DFT results

DFT-PBEsol run on Zr3N2O3 (space group Cmcm), +0.5% uniaxial strain along [001] finished: d_max from Zr to its first coordination shell = 2.318 angstrom, mean transverse normal strain = -0.121 %
DFT-PBE run on Zr3S4 (space group Cmmm, No. 65), -1.5% biaxial strain parallel to (100) finished: d_max from Zr to its first coordination shell = 2.660 angstrom, perpendicular strain ε_⊥ along the (100) normal = 1.503 %
DFT-PBE run on polar orthorhombic ZrO2, ε_[001] = +0.8%, uniaxial finished: d_max from Zr to its first coordination shell = 2.304 angstrom, mean transverse normal strain = -0.183 %
DFT-PBEsol run on ZrS2 (space group P2_1/c, No. 14), ε_[001] = -0.75%, uniaxial finished: d_max from Zr to its first coordination shell = 2.654 angstrom, mean transverse normal strain = 0.149 %
DFT-PBE run on HfZrO4 (space group Pc), +0.75% biaxial strain in the (010) plane finished: d_max from Zr to its first coordination shell = 2.306 angstrom, perpendicular strain ε_⊥ along the (010) normal = -0.500 %
PBE+D3(BJ) run on Hf2ZrTiS8 (space group P2/m, No. 10), ε_[010] = +3%, uniaxial finished: d_max from Zr to its first coordination shell = 2.562 angstrom, mean transverse normal strain = -0.534 %
DFT-PBE run on ZrTi3Si2Ge2 (space group Pmm2), at 12 GPa finished: d_max from Zr to its first coordination shell = 2.896 angstrom, ΔV/V_0 = -9.352 %
DFT (r2SCAN) run on ZrTiSn2 (space group Pmn2_1, No. 31), -0.75% biaxial strain parallel to (010) finished: d_max from Zr to its first coordination shell = 3.266 angstrom, perpendicular strain ε_⊥ along the (010) normal = 1.007 %
DFT (r2SCAN) run on HfZrN2 (space group Pmma, No. 51), -1.2% biaxial strain parallel to (010) finished: d_max from Zr to its first coordination shell = 2.270 angstrom, perpendicular strain ε_⊥ along the (010) normal = 0.666 %
DFT-PBE run on Hf2Zr4C3N3 (space group C2/m, No. 12), +2.4% biaxial strain parallel to (100) finished: d_max from Zr to its first coordination shell = 2.381 angstrom, perpendicular strain ε_⊥ along the (100) normal = -1.198 %
DFT-PBEsol run on Hf3ZrO8 (space group Pmm2, No. 25), +1.5% biaxial strain parallel to (010) finished: d_max from Zr to its first coordination shell = 2.081 angstrom, perpendicular strain ε_⊥ along the (010) normal = -1.176 %
DFT (r2SCAN) run on HfZrTiN3 (space group Imm2, No. 44) finished: d_max from Zr to its first coordination shell = 2.299 angstrom
r²SCAN+D3(BJ) run on ZrCl4 (space group P2/c, No. 13), external pressure of 3 GPa finished: d_max from Zr to its first coordination shell = 2.640 angstrom, ΔV/V_0 = -12.58 %
DFT-PBE run on ZrTa4C5 (space group C2/m), -2.4% biaxial strain in the (001) plane finished: d_max from Zr to its first coordination shell = 2.306 angstrom, perpendicular strain ε_⊥ along the (001) normal = 1.328 %
DFT (r2SCAN) run on Sr2HfZrO6 (space group P21/c), +1.6% biaxial strain in the (001) plane finished: d_max from Zr to its first coordination shell = 2.131 angstrom, perpendicular strain ε_⊥ along the (001) normal = -1.169 %
DFT-PBEsol run on BaPbZr2O6 (space group Pmm2, No. 25) finished: d_max from Zr to its first coordination shell = 2.177 angstrom